Simulation summary

wurtzite Al0.75Sc0.25N with Zn on 4.17% of the cation sites and O on 4.17% of the anion sites, stress-free, one quasi-random Al34Sc12Zn2N46O2 cell, uniform polarization reversal through the layered hexagonal structure by PBEsol → spontaneous polarization (half the charge switched along c) 115.2 μC/cm²
wurtzite AlN alloyed with Sc at 8.33% of the cation sites, (0001) film with ε_xx = ε_yy = -1% in the film plane, one Al44Sc4N48 SQS supercell, all dipoles reversed together via the layered hexagonal structure by LDA → spontaneous polarization (half the charge switched along c) 135.6 μC/cm²